| Compound | System | Method | Remark | Shortest bond length Ru-Ru [Å] | Longest bond length Ru-Ru [Å] | Bond length Ru-Br (to the adsorbate) [Å] |
|---|---|---|---|---|---|---|
| (2×2)-O_hcp/Ru(0001) at θ_O = 0.25 | surface Ru atom (bonded to 9 Ru, and to Br of the adsorbate; 1.2 Å below the adsorbate-free surface's top heavy atom; one of 2 alike) beside reacted TiBr4 (split into Br3Ti (on O and Ru) and Br (on Ru)), areal coverage of 0.99 per square nanometer | r2SCAN+rVV10 | other products may be lower | 2.56 | 2.73 | 2.60 |